With DFT (r2SCAN), we obtain for Hf₃Ag₄ (space group I4/mmm) (remark: metallic, and in good metals electrons carry most of the heat) a B/G of 2.37, a speed of sound (longitudinal) of 4.09 km/s, a shear wave velocity of 2.12 km/s, an average speed of sound of 2.38 km/s, a T_D of 266 K and a lower limit of lattice thermal conductivity of 0.65 W/m·K.
Calculations on Na₂ZnSi₂S₆ (space group Cc) with DFT (r2SCAN) yield an atomic volume of 22.3 Å³/atom.